Calculated properties

Rb2PtH4 (space group P4_2/mnm), free holes by HSE06 with spin–orbit coupling (remark: The holes are so heavy that they may hop rather than move in bands, which the calculation assumes) → 900 K Seebeck coefficient when doped to 1e+18 carriers per cubic centimeter 845 uV/K, 900 K Seebeck coefficient when doped to 1e+19 carriers per cubic centimeter 646 uV/K, 900 K Seebeck coefficient when doped to 1e+20 carriers per cubic centimeter 448 uV/K, 900 K Seebeck coefficient when doped to 1e+21 carriers per cubic centimeter 245 uV/K
BaFe2O4 (space group Cmc2_1) by r2SCAN+U → phonon free energy F_ph(50 K) 59 meV/atom, phonon free energy F_ph(100 K) 57 meV/atom, phonon free energy F_ph(200 K) 44 meV/atom, phonon free energy F_ph(298 K) 24 meV/atom, phonon free energy F_ph(600 K) -77 meV/atom, phonon free energy F_ph(1000 K) -266 meV/atom
KCa(CO3)F (space group P-6m2), conduction electrons by r2SCAN with spin–orbit coupling → 300 K Seebeck coefficient when doped to 1e+18 carriers per cubic centimeter -431 uV/K, 300 K Seebeck coefficient when doped to 1e+19 carriers per cubic centimeter -238 uV/K, 300 K Seebeck coefficient when doped to 1e+20 carriers per cubic centimeter -82 uV/K
MnAl2Te4 (space group I-42m) by r2SCAN+rVV10 → orientation-averaged linear CTE (100 K) 4.5 ppm/°C, orientation-averaged linear CTE (200 K) 6.8 ppm/°C, orientation-averaged linear CTE (300 K) 7.5 ppm/°C, orientation-averaged linear CTE (400 K) 7.7 ppm/°C, orientation-averaged linear CTE (500 K) 7.9 ppm/°C, orientation-averaged linear CTE (700 K) 8.0 ppm/°C
KNdW2O8 (space group C2/m) by r²SCAN (remark: without LO-TO splitting) → maximum zone-center phonon frequency (no LO-TO splitting) 930 cm^-1
Mg2Mn3O8 (space group R-3m) by r2SCAN+U and HSE06 → wavenumber of the most intense infrared band 470 cm^-1, I_IR of the strongest band 6892 km/mol, sum of infrared (IR) band intensities 11811 km/mol, frequency of the highest polar LO mode 739 cm^-1
CaLaCrSnO6 (space group Pc) by r2SCAN+U (remark: without LO-TO splitting) → maximum zone-center phonon frequency (no LO-TO splitting) 718 cm^-1
NiSi3P4 (space group I-42m) by r²SCAN → c_v at 298 K 0.601 kJ/(kg K)
Er3Cu3Sb4 (space group I-43d) by r²SCAN → phonon free energy F_ph(50 K) 22 meV/atom, phonon free energy F_ph(100 K) 17 meV/atom, phonon free energy F_ph(200 K) -7 meV/atom, phonon free energy F_ph(298 K) -43 meV/atom, phonon free energy F_ph(600 K) -198 meV/atom, phonon free energy F_ph(1000 K) -463 meV/atom
Rb2LiVS4 (space group Fddd), at 300 K by r2SCAN+rVV10 → lattice thermal conductivity 0.56 W/(m·K), k_L (no isotope scattering) 0.57 W/(m·K), lattice thermal conductivity at a grain size of 100 nm 0.51 W/(m·K), lattice thermal diffusivity 0.41 mm²/s, isochoric heat capacity per unit volume 1.36 MJ/(m³ K), heat-capacity-weighted phonon–phonon linewidth in per cent of frequency 5.2
wurtzite AlN (space group P63mc) by r²SCAN → frequency of the highest polar LO mode 924 cm^-1 [measured: zone-centre LO phonon = 893 cm⁻¹ (wurtzite, A1)]
Ba2OS (space group Cmc2_1) by r2SCAN+rVV10 (remark: has imaginary modes) → minimum phonon frequency (negative if imaginary) -9 cm^-1, highest phonon frequency ω_max 421 cm^-1, maximum longitudinal phonon frequency at the Gamma point 421 cm^-1
double perovskite Sr2HoNbO6 by r²SCAN (remark: 4f levels left out) → energy above the ground-state hull 0.0 meV/atom, D_calc 6.28 g/cm³
MnPt (space group P4/mmm), at 600 K by r²SCAN → Λ_median of heat-carrying phonons 14 nm, median v_g of heat-carrying phonons 2.2 km s⁻¹, median τ_ph (heat carriers) 6.3 ps
FeAs4 (space group C2/m), conduction electrons by r2SCAN with spin–orbit coupling (remark: The undoped crystal's own electrons and holes change the coefficient by 10 μV/K or more up to 10¹⁸ per cm³ at 300 K, up to 10¹⁹ at 600 K and up to 10²⁰ at 900 K, and the second set's often at heavier doping and lower temperature too. Those values, of which some even have their sign reversed, hang on the gap, and on giving electrons and holes the same relaxation time. r2SCAN usually makes a gap too narrow. HSE06 gives these bands a gap of 0.66 eV) → 900 K Seebeck coefficient when doped to 1e+18 carriers per cubic centimeter 32 uV/K, 900 K Seebeck coefficient when doped to 1e+19 carriers per cubic centimeter -21 uV/K, 900 K Seebeck coefficient when doped to 1e+20 carriers per cubic centimeter -264 uV/K, 900 K Seebeck coefficient when doped to 1e+21 carriers per cubic centimeter -182 uV/K
CaGa2TeO6 (space group C2/c), conduction electrons by r2SCAN with spin–orbit coupling → 900 K Seebeck coefficient when doped to 1e+18 carriers per cubic centimeter -734 uV/K, 900 K Seebeck coefficient when doped to 1e+19 carriers per cubic centimeter -536 uV/K, 900 K Seebeck coefficient when doped to 1e+20 carriers per cubic centimeter -337 uV/K, 900 K Seebeck coefficient when doped to 1e+21 carriers per cubic centimeter -136 uV/K